{"compound": "KBr₃", "space_group": "No. 166", "method": "GGA-PBEsol", "mean atomic volume [Å³/atom]": 46}
{"compound": "ScHfPt6", "space_group": "P4/mmm", "method": "MACE-MPA-0 (machine-learned potential)", "mean atomic volume [Å³/atom]": 16}